Relaxed structures from a DFT study of a Ge dangling bond (backed by two Ge and one O) near the interface of Al2O3 on Ge(001)

They can include metastable forms and reference structures, such as a clean host or a free molecule. Learned potentials proposed many of the starting structures, and made any amorphous part.

A reaction's end (Al52FGe96H4O90, net moment 1 μB), relaxed in r2SCAN:
243
Lattice="11.3521 0 0 0 11.3521 0 0.9681 0.4424 29.8057" pbc="T T T"
O 8.52 8.751 0.081
Ge 5.013 10.576 0.42
Ge 2.057 1.96 0.522
Ge 4.394 4.235 0.484
Ge 7.475 1.427 0.685
Ge 10.589 4.883 0.73
Ge 1.072 6.544 0.812
Ge 7.457 7.448 0.828
Ge 9.875 9.712 0.875
Ge 3.35 0.322 1.893
Ge 5.971 2.938 1.918
Ge 0.291 3.038 1.917
Ge 3.072 5.742 1.959
Ge 5.825 8.802 1.974
Ge 8.843 5.857 2.101
Ge 0.234 8.473 2.076
Ge 8.768 0.068 2.188
Ge 1.749 10.126 3.221
Ge 4.461 7.26 3.335
Ge 10.277 1.559 3.389
Ge 7.332 4.414 3.37
Ge 4.63 1.599 3.503
Ge 1.752 4.309 3.467
Ge 7.327 10.005 3.54
Ge 10.181 7.233 3.626
Ge 0.354 0.139 4.779
Ge 8.791 2.978 4.785
Ge 5.926 5.857 4.783
Ge 3.075 8.687 4.766
Ge 5.974 0.132 4.913
Ge 3.153 2.947 4.908
Ge 0.307 5.748 4.876
Ge 8.761 8.65 4.975
Ge 1.691 7.247 6.243
Ge 4.509 10.055 6.249
Ge 1.723 1.522 6.291
Ge 7.408 1.566 6.278
Ge 4.55 4.43 6.259
Ge 10.203 4.361 6.261
Ge 7.333 7.203 6.308
Ge 10.244 10.109 6.255
Ge 8.829 0.155 7.696
Ge 0.266 2.95 7.676
Ge 5.965 2.992 7.673
Ge 3.12 5.834 7.67
Ge 8.793 5.785 7.681
Ge 0.265 8.647 7.673
Ge 5.922 8.653 7.686
Ge 3.128 11.455 7.7
Ge 4.548 1.548 9.101
Ge 10.227 1.556 9.133
Ge 1.686 4.397 9.083
Ge 7.393 4.375 9.105
Ge 4.522 7.24 9.105
Ge 10.197 7.22 9.112
Ge 1.689 10.051 9.09
Ge 7.374 10.07 9.093
Ge 5.992 0.158 10.537
Ge 3.067 2.934 10.501
Ge 8.793 2.963 10.536
Ge 5.972 5.821 10.472
Ge 11.635 5.81 10.541
Ge 3.081 8.636 10.505
Ge 8.771 8.639 10.532
Ge 11.656 11.478 10.511
Ge 4.521 4.394 11.814
Ge 4.498 10.073 11.871
Ge 10.21 10.097 11.901
Ge 1.668 1.521 12.004
Ge 7.416 1.562 12.006
Ge 10.239 4.342 11.953
Ge 7.344 7.203 11.961
Ge 1.675 7.27 11.982
Ge 5.9 3.04 13.281
Ge 3.145 5.784 13.27
Ge 8.821 5.766 13.339
Ge 5.861 8.66 13.298
Ge 11.603 8.744 13.386
Ge 3.122 11.429 13.384
Ge 8.93 11.518 13.411
Ge 11.534 2.861 13.464
Ge 7.349 10.081 14.593
Ge 4.636 1.486 14.71
Ge 1.77 4.307 14.663
Ge 7.415 4.305 14.747
Ge 10.186 7.26 14.742
Ge 4.473 7.2 14.751
Ge 1.637 10.152 14.919
Ge 10.105 1.619 15.152
Ge 6.406 0.452 15.98
Ge 11.738 5.834 15.96
Ge 6.261 6.05 15.988
Ge 8.553 8.581 16.027
Ge 3.104 2.787 16.091
Ge 2.805 8.38 16.147
Ge 7.863 2.448 16.318
Ge 0.564 0.442 16.563
O 7.401 7.294 16.662
O 1.55 7.075 16.816
O 1.771 1.904 17.082
O 6.356 3.125 17.37
F 9.065 4.949 17.406
O 3.627 9.175 17.436
O 9.1 9.515 17.373
H 5.888 11.516 17.376
O 3.578 3.548 17.636
O 5.776 5.844 17.715
H 9.011 4.062 17.77
O 8.727 2.473 18.034
O 11.699 11.02 18.09
O 6.496 9.182 18.227
Al 5.241 4.227 18.387
Al 6.612 7.356 18.528
Al 1.851 3.145 18.563
Al 1.023 6.782 18.583
Al 4.796 9.191 18.686
O 1.688 5.09 18.81
Al 7.051 2.422 18.97
O 11.42 3.061 18.974
Al 8.356 9.375 18.986
O 5.807 1.261 19.209
O 1.306 8.354 19.176
O 10.793 6.238 19.34
O 8.15 7.58 19.383
Al 11.71 9.79 19.38
Al 9.895 2.222 19.554
O 5.058 7.68 19.556
O 6.608 3.953 19.727
O 4.366 4.774 19.823
O 10.077 9.168 19.828
O 4.465 10.399 19.932
Al 11.219 4.598 20.015
O 7.73 10.66 20.055
O 2.498 3.004 20.219
Al 6.04 11.281 20.219
O 8.14 1.892 20.314
Al 2.711 4.922 20.334
Al 9.796 7.441 20.32
O 10.279 0.698 20.56
O 9.778 3.756 20.669
O 1.368 10.703 20.696
Al 5.624 4.431 21.133
O 2.957 6.577 21.074
Al 3.104 10.478 21.089
Al 4.527 7.499 21.249
O 1.068 4.96 21.287
Al 8.559 11.666 21.351
Al 8.408 3.133 21.585
Al 11.633 0.438 21.659
O 5.657 6.132 21.689
O 11.18 7.387 21.728
O 8.785 6.975 21.809
Al 2.726 2.392 21.872
Al 1.403 6.61 21.931
O 3.454 0.655 22.019
O 3.518 8.989 22.001
O 6.274 11.53 21.992
O 4.57 3.303 22.061
O 6.257 8.521 22.102
O 0.97 1.898 22.325
O 7.262 4.215 22.332
Al 7.08 6.984 22.274
O 8.807 1.685 22.56
O 8.51 10.344 22.682
Al 4.915 0.605 23.062
Al 10.042 7.104 23.053
Al 6.77 9.871 23.113
O 11.276 10.888 23.159
O 2.579 3.252 23.498
O 1.738 6.691 23.593
Al 4.3 3.462 23.812
Al 3.858 9.067 23.757
O 7.4 6.441 23.946
O 5.116 10.379 23.865
Al 9.764 10.249 23.982
Al 0.901 2.692 24.052
Al 7.117 4.586 24.096
O 10.389 5.784 24.228
O 10.002 8.453 24.181
O 4.831 1.831 24.315
Al 8.864 1.837 24.276
O 10.295 2.892 24.428
O 4.447 7.602 24.388
O 5.31 4.775 24.521
O 7.374 2.762 24.575
O 2.589 10.013 24.64
Al 1.05 10.91 24.563
Al 12.136 5.92 24.725
O 7.143 9.118 24.839
O 9.026 11.574 24.997
O 1.319 1.232 25.057
O 0.873 4.235 25.187
Al 9.94 4.399 25.393
Al 4.905 6.34 25.436
Al 7.648 7.464 25.371
O 11.214 10.067 25.586
O 8.16 4.715 25.672
Al 10.721 8.252 25.944
Al 5.172 1.47 26.058
O 12.022 6.976 26.143
O 6.577 11.731 26.184
Al 7.303 3.244 26.333
Al 6.423 9.972 26.275
O 9.049 7.633 26.414
Al 3.246 10.139 26.366
O 3.722 0.573 26.46
O 6.345 6.878 26.47
O 2.765 3.089 26.661
O 3.772 5.874 26.716
Al 8.392 11.68 26.738
Al 2.123 1.435 26.764
O 5.652 2.985 26.821
O 8.503 2.148 26.934
Al 0.913 3.833 26.964
O 2.758 8.502 26.968
O 4.881 9.595 26.961
O 10.451 4.051 27.052
O 1.693 10.964 27.23
Al 2.147 6.827 27.272
O 7.917 9.959 27.328
Al 11.263 10.57 27.441
O 11.937 2.162 27.497
Al 3.471 4.342 27.611
O 9.982 11.741 27.582
O 10.715 8.903 27.661
Al 10.139 2.274 27.773
O 1.78 5.082 27.87
Al 8.983 8.662 27.949
Al 6.397 6.819 28.278
Al 3.885 8.61 28.437
O 6.238 5.184 28.877
O 8.003 7.452 28.901
H 5.543 10.536 28.87
O 2.613 1.354 28.992
O 2.553 7.319 28.977
Al 2.135 11.033 28.999
O 5.253 7.787 29.073
H 10.973 5.053 29.164
O 11.77 10.792 29.31
O 9.616 2.597 29.443
O 3.956 3.769 29.368
O 3.298 9.914 29.462
O 7.316 0.749 29.667

A reaction's end (Al52FGe96H4O90, net moment 1 μB), relaxed in r2SCAN:
243
Lattice="11.3521 0 0 0 11.3521 0 0.9681 0.4424 29.8057" pbc="T T T"
O 8.513 8.744 0.086
Ge 5.026 10.57 0.415
Ge 2.063 1.953 0.516
Ge 4.396 4.221 0.477
Ge 7.476 1.418 0.683
Ge 10.597 4.876 0.723
Ge 1.077 6.535 0.812
Ge 7.46 7.437 0.843
Ge 9.875 9.702 0.876
Ge 3.366 0.322 1.882
Ge 5.982 2.936 1.907
Ge 0.308 3.036 1.907
Ge 3.089 5.742 1.943
Ge 5.839 8.805 1.976
Ge 8.863 5.855 2.1
Ge 0.25 8.473 2.06
Ge 8.78 0.065 2.18
Ge 1.771 10.121 3.2
Ge 4.479 7.255 3.321
Ge 10.299 1.554 3.368
Ge 7.353 4.408 3.356
Ge 4.649 1.597 3.491
Ge 1.777 4.306 3.452
Ge 7.349 10.003 3.536
Ge 10.206 7.235 3.616
Ge 0.388 0.143 4.748
Ge 3.107 8.694 4.742
Ge 8.83 2.985 4.758
Ge 5.959 5.864 4.759
Ge 6.005 0.14 4.898
Ge 3.183 2.952 4.895
Ge 0.343 5.756 4.854
Ge 8.793 8.655 4.965
Ge 7.454 1.575 6.247
Ge 4.591 4.439 6.235
Ge 10.242 4.371 6.232
Ge 1.733 7.252 6.216
Ge 4.543 10.059 6.226
Ge 10.286 10.118 6.23
Ge 1.754 1.519 6.265
Ge 7.367 7.205 6.291
Ge 0.32 2.975 7.635
Ge 6.029 3.012 7.635
Ge 3.173 5.854 7.643
Ge 0.32 8.662 7.638
Ge 3.178 0.119 7.669
Ge 8.879 0.172 7.667
Ge 8.846 5.799 7.653
Ge 5.97 8.671 7.659
Ge 4.62 1.566 9.048
Ge 1.752 4.406 9.047
Ge 10.277 1.594 9.088
Ge 7.453 4.392 9.08
Ge 10.262 7.235 9.072
Ge 4.575 7.26 9.082
Ge 1.75 10.058 9.058
Ge 7.428 10.087 9.062
Ge 0.381 0.179 10.433
Ge 3.189 2.979 10.447
Ge 6.044 5.851 10.44
Ge 6.057 0.19 10.497
Ge 8.848 2.982 10.518
Ge 0.365 5.839 10.491
Ge 3.147 8.656 10.491
Ge 8.851 8.669 10.483
Ge 4.622 4.429 11.81
Ge 4.576 10.107 11.845
Ge 10.282 10.17 11.816
Ge 1.806 1.538 11.895
Ge 10.315 4.38 11.901
Ge 7.426 7.237 11.915
Ge 7.451 1.598 11.995
Ge 1.745 7.277 11.961
Ge 11.728 2.913 13.307
Ge 5.984 3.081 13.313
Ge 3.263 5.828 13.25
Ge 8.918 5.82 13.304
Ge 5.967 8.705 13.255
Ge 11.708 8.871 13.267
Ge 8.976 11.535 13.346
Ge 3.209 11.475 13.356
Ge 1.918 4.282 14.619
Ge 10.244 7.447 14.593
Ge 7.441 10.108 14.597
Ge 4.694 1.52 14.734
Ge 4.601 7.27 14.723
Ge 7.514 4.381 14.763
Ge 10.517 1.434 14.898
Ge 1.751 10.166 14.884
Ge 0.662 6.119 15.539
H 9.661 2.503 15.633
Ge 6.488 0.478 15.968
Ge 6.342 6.111 15.996
Ge 2.929 8.423 16.108
Ge 8.625 8.614 16.064
Ge 3.184 2.821 16.168
Ge 7.726 2.584 16.478
Ge 0.765 0.411 16.606
O 1.742 7.078 16.651
O 7.562 7.258 16.692
F 11.092 5.723 17.094
O 1.817 1.975 17.154
O 6.274 3.171 17.418
O 9.123 9.525 17.437
H 5.996 11.52 17.371
O 3.584 9.218 17.487
O 3.599 3.651 17.67
O 5.809 5.897 17.721
O 8.624 2.357 18.08
O 11.673 11.048 18.109
O 6.473 9.157 18.192
Al 5.201 4.311 18.434
Al 0.745 6.625 18.434
Al 1.772 3.193 18.608
Al 6.593 7.37 18.587
Al 4.786 9.199 18.704
O 1.635 5.085 18.809
O 1.037 8.239 18.936
O 11.351 3.06 19.04
Al 8.334 9.38 19.032
Al 6.982 2.426 19.051
O 5.728 1.274 19.232
Al 11.635 9.739 19.335
O 8.112 7.595 19.445
O 10.648 6.152 19.492
Al 9.815 2.217 19.582
O 5.047 7.699 19.595
O 6.549 3.982 19.751
O 4.327 4.843 19.866
O 10.015 9.185 19.903
O 4.436 10.398 19.95
Al 11.133 4.556 20.144
O 7.663 10.662 20.072
O 2.471 3.041 20.232
Al 2.656 4.98 20.33
Al 5.987 11.305 20.253
O 8.053 1.891 20.387
Al 9.755 7.445 20.395
O 10.211 0.688 20.58
O 1.324 10.635 20.676
O 9.729 3.693 20.779
O 2.905 6.627 21.084
Al 3.067 10.479 21.101
Al 5.579 4.446 21.175
O 1.045 4.968 21.33
Al 4.494 7.511 21.282
Al 8.505 11.647 21.388
Al 11.591 0.403 21.646
Al 8.357 3.092 21.679
O 5.617 6.142 21.736
O 11.152 7.421 21.78
Al 2.691 2.401 21.872
O 8.746 6.98 21.87
O 3.417 0.656 22.022
Al 1.367 6.627 21.958
O 3.49 9.002 22.021
O 6.237 11.538 22.02
O 4.534 3.299 22.078
O 6.218 8.525 22.136
O 0.938 1.869 22.313
Al 7.039 6.99 22.322
O 7.21 4.205 22.371
O 8.759 1.639 22.622
O 8.47 10.324 22.709
Al 4.871 0.605 23.084
Al 10.014 7.108 23.097
Al 6.733 9.868 23.15
O 11.243 10.87 23.163
O 2.537 3.241 23.503
O 1.717 6.689 23.619
Al 4.256 3.458 23.83
Al 3.83 9.067 23.776
O 5.083 10.383 23.892
O 7.356 6.435 23.987
Al 9.733 10.243 24.003
Al 0.864 2.676 24.052
Al 7.076 4.58 24.133
O 9.964 8.451 24.22
O 4.799 1.832 24.334
Al 8.83 1.821 24.332
O 10.363 5.779 24.253
O 10.26 2.884 24.442
O 4.424 7.601 24.395
O 5.27 4.767 24.544
O 7.34 2.757 24.611
O 2.561 10.008 24.65
Al 1.021 10.901 24.567
Al 12.114 5.91 24.744
O 7.113 9.115 24.867
O 8.999 11.554 25.034
O 1.291 1.221 25.058
O 0.845 4.222 25.192
Al 9.915 4.393 25.412
Al 4.885 6.343 25.448
Al 7.627 7.464 25.403
O 11.194 10.062 25.6
O 8.135 4.709 25.701
Al 10.701 8.246 25.968
Al 5.151 1.469 26.075
O 11.998 6.964 26.163
O 6.555 11.728 26.215
Al 6.401 9.969 26.305
Al 7.28 3.243 26.369
O 9.028 7.626 26.444
Al 3.222 10.132 26.375
O 3.704 0.564 26.462
O 6.319 6.881 26.49
O 2.753 3.081 26.649
O 3.754 5.868 26.722
Al 2.107 1.427 26.762
O 5.625 2.982 26.848
Al 8.37 11.669 26.776
O 8.49 2.142 26.943
Al 0.9 3.824 26.967
O 2.741 8.492 26.968
O 4.857 9.589 26.98
O 10.437 4.043 27.066
O 1.678 10.958 27.234
Al 2.134 6.816 27.278
O 7.895 9.951 27.357
O 11.925 2.153 27.498
Al 11.249 10.568 27.452
Al 3.466 4.326 27.606
O 9.966 11.736 27.605
O 10.701 8.901 27.676
Al 10.13 2.268 27.783
O 1.772 5.067 27.874
Al 8.971 8.659 27.976
Al 6.387 6.815 28.295
Al 3.873 8.602 28.439
O 6.24 5.172 28.869
O 7.992 7.443 28.92
H 5.539 10.524 28.873
O 2.608 1.35 28.986
O 2.546 7.311 28.975
Al 2.127 11.031 29.001
O 5.239 7.779 29.087
H 10.971 5.047 29.161
O 11.763 10.793 29.312
O 9.614 2.603 29.448
O 3.955 3.759 29.36
O 3.286 9.908 29.463
O 7.326 0.741 29.648

A reaction's end (Al52FGe96H4O90, net moment 1 μB), relaxed in HSE06:
243
Lattice="11.3521 0 0 0 11.3521 0 0.9681 0.4424 29.8057" pbc="T T T"
O 8.533 8.746 0.084
Ge 5.011 10.567 0.441
Ge 2.058 1.96 0.53
Ge 4.387 4.236 0.485
Ge 7.466 1.43 0.675
Ge 10.602 4.887 0.744
Ge 1.078 6.556 0.812
Ge 7.47 7.455 0.823
Ge 9.879 9.714 0.865
Ge 3.352 0.325 1.9
Ge 5.974 2.945 1.916
Ge 0.313 3.05 1.932
Ge 3.081 5.754 1.957
Ge 5.846 8.806 1.987
Ge 8.852 5.867 2.103
Ge 0.244 8.488 2.072
Ge 8.782 0.083 2.175
Ge 1.76 10.135 3.22
Ge 4.477 7.267 3.334
Ge 10.292 1.568 3.385
Ge 7.343 4.42 3.366
Ge 4.64 1.608 3.503
Ge 1.77 4.326 3.471
Ge 7.349 10.021 3.538
Ge 10.194 7.246 3.622
Ge 0.371 0.15 4.776
Ge 8.812 2.992 4.777
Ge 5.944 5.869 4.779
Ge 3.094 8.7 4.76
Ge 5.994 0.147 4.909
Ge 3.173 2.964 4.909
Ge 0.324 5.765 4.871
Ge 8.782 8.668 4.974
Ge 1.712 7.262 6.234
Ge 4.529 10.069 6.241
Ge 1.742 1.537 6.285
Ge 7.432 1.582 6.269
Ge 4.574 4.446 6.257
Ge 10.225 4.377 6.254
Ge 7.353 7.218 6.302
Ge 10.266 10.125 6.253
Ge 3.154 0.122 7.692
Ge 8.853 0.175 7.69
Ge 0.295 2.974 7.672
Ge 5.996 3.011 7.664
Ge 8.816 5.803 7.674
Ge 3.145 5.857 7.663
Ge 0.292 8.664 7.664
Ge 5.944 8.671 7.682
Ge 4.582 1.568 9.087
Ge 10.25 1.585 9.121
Ge 1.724 4.419 9.08
Ge 7.418 4.397 9.099
Ge 10.228 7.237 9.098
Ge 4.544 7.26 9.103
Ge 1.719 10.066 9.079
Ge 7.4 10.087 9.084
Ge 6.015 0.175 10.528
Ge 11.691 0.159 10.488
Ge 3.129 2.969 10.497
Ge 8.819 2.989 10.533
Ge 5.998 5.841 10.471
Ge 11.668 5.834 10.53
Ge 3.104 8.656 10.509
Ge 8.805 8.662 10.519
Ge 4.57 4.425 11.843
Ge 10.274 4.366 11.939
Ge 7.38 7.225 11.944
Ge 4.529 10.092 11.869
Ge 10.259 10.122 11.872
Ge 1.726 1.541 11.964
Ge 7.437 1.584 11.994
Ge 1.704 7.283 11.981
Ge 5.955 3.057 13.32
Ge 3.154 5.785 13.29
Ge 8.887 5.825 13.331
Ge 5.907 8.681 13.289
Ge 11.617 2.901 13.421
Ge 11.611 8.761 13.37
Ge 3.162 11.473 13.38
Ge 8.944 11.525 13.379
Ge 7.396 10.095 14.594
Ge 4.644 1.53 14.741
Ge 1.715 4.4 14.698
Ge 4.512 7.227 14.719
Ge 7.51 4.343 14.751
Ge 10.275 7.26 14.757
Ge 1.695 10.142 14.87
Ge 10.209 1.601 15.042
Ge 6.437 0.47 15.964
Ge 6.29 6.066 15.997
Ge 8.597 8.572 16.02
Ge 3.069 2.847 16.083
Ge 11.677 5.811 16.144
Ge 2.851 8.377 16.17
Ge 7.821 2.5 16.44
Ge 0.629 0.429 16.582
O 7.376 7.345 16.645
O 1.717 7.085 16.789
O 1.767 1.902 17.083
O 6.342 3.123 17.386
O 9.091 9.493 17.389
H 5.947 11.491 17.361
O 3.628 9.22 17.453
O 3.561 3.554 17.645
F 8.981 5.183 17.631
O 5.787 5.844 17.712
O 8.663 2.244 18.053
O 11.724 10.97 18.071
H 9.58 5.601 18.258
O 6.486 9.185 18.256
Al 5.224 4.235 18.405
Al 0.923 6.689 18.464
Al 6.595 7.362 18.537
Al 1.83 3.138 18.581
Al 4.788 9.195 18.704
O 1.639 5.055 18.852
Al 7.022 2.378 19.011
O 11.401 3.014 18.994
Al 8.333 9.368 18.994
O 1.15 8.238 19.145
O 5.775 1.224 19.215
O 10.643 6.131 19.326
O 8.13 7.567 19.39
Al 11.671 9.736 19.368
Al 9.847 2.199 19.541
O 5.04 7.674 19.56
O 6.558 3.919 19.728
O 4.342 4.783 19.832
O 10.036 9.158 19.849
Al 11.212 4.533 20.05
O 4.448 10.382 19.959
O 7.711 10.647 20.075
O 2.482 3.001 20.234
Al 6.025 11.262 20.238
Al 2.689 4.922 20.348
Al 9.763 7.432 20.344
O 8.096 1.879 20.364
O 10.254 0.68 20.559
O 9.769 3.703 20.693
O 1.347 10.653 20.687
Al 5.602 4.417 21.138
O 2.944 6.567 21.098
Al 3.084 10.46 21.104
O 1.047 4.955 21.306
Al 4.514 7.485 21.255
Al 8.549 11.647 21.363
Al 11.616 0.414 21.646
Al 8.408 3.101 21.626
O 5.643 6.117 21.691
O 11.139 7.357 21.7
O 8.754 6.977 21.832
Al 2.714 2.374 21.877
Al 1.376 6.613 21.916
O 3.433 0.636 22.027
O 3.499 8.973 22.013
O 6.247 11.498 22.011
O 4.554 3.29 22.065
O 6.225 8.499 22.118
O 0.962 1.869 22.321
O 7.255 4.203 22.333
Al 7.054 6.969 22.291
O 8.813 1.651 22.584
O 8.49 10.322 22.687
Al 4.888 0.575 23.074
Al 10.03 7.09 23.056
Al 6.748 9.855 23.114
O 11.269 10.868 23.154
O 2.568 3.229 23.498
O 1.664 6.725 23.581
Al 4.289 3.439 23.812
Al 3.842 9.042 23.767
O 5.097 10.355 23.881
Al 0.888 2.675 24.045
O 7.369 6.423 23.959
Al 9.755 10.232 23.969
Al 7.098 4.569 24.094
O 10.366 5.772 24.232
O 10.002 8.441 24.177
O 4.819 1.81 24.316
Al 8.863 1.818 24.297
O 10.291 2.88 24.424
O 4.415 7.573 24.399
O 5.292 4.751 24.529
O 7.366 2.746 24.556
O 2.58 10.005 24.643
Al 1.04 10.897 24.56
Al 12.111 5.916 24.723
O 7.124 9.099 24.839
O 1.309 1.219 25.049
O 9.027 11.546 24.993
O 0.867 4.23 25.174
Al 9.924 4.382 25.385
Al 4.894 6.32 25.445
Al 7.628 7.449 25.376
O 11.211 10.052 25.584
O 8.147 4.691 25.662
Al 10.71 8.243 25.937
Al 5.17 1.452 26.058
O 12.011 6.97 26.142
O 6.575 11.713 26.174
Al 7.301 3.216 26.31
Al 6.409 9.96 26.268
O 9.034 7.624 26.406
Al 3.236 10.138 26.365
O 3.711 0.573 26.464
O 6.331 6.867 26.477
Al 2.109 1.431 26.748
O 2.75 3.088 26.673
O 3.759 5.864 26.728
Al 8.392 11.654 26.721
O 5.668 2.95 26.82
O 8.52 2.124 26.874
Al 0.898 3.828 26.95
O 10.441 4.042 27.04
O 2.75 8.5 26.968
O 4.868 9.596 26.958
O 1.683 10.966 27.222
Al 2.135 6.828 27.27
O 7.904 9.947 27.32
Al 11.255 10.559 27.432
O 11.923 2.156 27.477
Al 3.431 4.347 27.627
O 10.696 8.895 27.649
O 9.973 11.726 27.579
Al 10.13 2.26 27.752
O 1.753 5.083 27.865
Al 8.969 8.653 27.933
Al 6.386 6.821 28.284
Al 3.875 8.611 28.43
O 6.238 5.194 28.895
O 7.994 7.461 28.907
H 5.537 10.511 28.897
O 2.58 1.358 29.016
O 2.544 7.316 28.973
Al 2.127 11.036 28.987
O 5.24 7.789 29.069
H 10.984 5.042 29.181
O 11.766 10.775 29.294
O 9.578 2.593 29.406
O 3.945 3.772 29.377
O 3.288 9.918 29.448
O 7.296 0.749 29.696
